MoCrRh4 (Amm2) / r2SCAN / elastic constant C$_{11}$ 464 GPa / elastic constant C$_{12}$ 146 GPa / elastic constant C$_{13}$ 155 GPa / elastic constant C$_{22}$ 424 GPa / elastic constant C$_{23}$ 158 GPa / elastic constant C$_{33}$ 431 GPa
Ca-Ag-Zn compound Ca$_2$Ag$_2$Zn$_3$ (C2/m, #12) / r2SCAN / elastic constant C$_{46}$ 0.6 GPa